DFT results

1. ordered Hf0.25Ti0.75Si2 (C2), Zn on the Si site (next to 2 Hf, 6 Si and 4 Ti), 1 in 24: DFT-PBEsol N(E) within ~0.4 eV of EF 0.263 states/eV per atom
2. eta-AuSn4 (Ccce), (001) face, 6.5 Å film: optB88-vdW work function φ 4.20 eV
3. Al1 Lu1 O8 Ta2 (Immm): DFT-PBEsol (remark: doubtful) CBM effective mass 0.95 m_e
4. Ca1 Ge2 Pd2 (I4/mmm), (100) face, 4.3 Å film: DFT-PBEsol N(E) within ~0.2 eV of EF 0.717 states/eV per atom
5. Au1 Ni1 Pd1 Sn1 (P3m1), (11-20) face, 8.0 Å film: DFT-PBEsol surface energy 1.19 J m-2
6. Au (I4/mmm), (001) face, 8.6 Å film: DFT (LDA) (remark: doubtful: it includes the strain energy of another functional's geometry) surface energy 1.62 J m-2; vs experiment: Au (Fm-3m): mean surface energy = 1.41 J/m² (at melting point, in vacuum, zero creep)
7. ordered W0.25Mo0.75C (Pmm2), neutral Mo vacancy (site 2 of 2), 32-atom cell: revPBE N(E) within ~0.4 eV of EF 0.322 states/eV per atom
8. CrB-type NiB, (001) face, 10.4 Å film: r2SCAN+rVV10 work function φ 5.30 eV
9. Si2 Ta1 Y1 (Pmc21), Hf on the Ta site, 12.5% Hf: DFT-r2SCAN lattice parameter a 3.803 Å, b-axis lattice constant 5.365 Å, c 7.042 Å, average nearest-neighbor distance at the 7-coordinate dopant site 2.822 Å, volume change per atom 0.870 %
10. Bi3 Sb1 Se1 Te5 (P1): PBE+D3(BJ) lattice parameter a 4.317 Å, b-axis lattice constant 7.463 Å, c 10.40 Å, mass density 7.481 g/cc, average distance from each atom to its closest neighbor 3.006 Å, Se–neighbour distance averaged over the 3 closest atoms 2.900 Å
11. InAl2PAs2 (Imm2): rSCAN calculated band-gap energy 1.62 eV
12. L10 MnGa, (101) face, 10.9 Å film: DFT-PBE magnetization M 1.35 μB/atom
13. WSiC2 (P63mc): SCAN N(E) within ~0.4 eV of EF 0.419 states/eV per atom
14. In5P4As (R3m), S substituting for P (site 1 of 4), 1 in 16: DFT-PBEsol lattice parameter a 4.206 Å, average nearest-neighbor distance at the 4-coordinate dopant site 2.643 Å, volume change per atom 0.873 %
15. O1 S1 Zr1 (P213), (001) face, 11.3 Å film: HSE06@PBE calculated Eg^dir 3.171 eV
16. γ-MoC (P-6m2): DFT-PBE formation energy per atom -0.20 eV atom⁻¹; vs experiment: formation enthalpy = -8.4 kJ/mol (simple hexagonal, 298 K)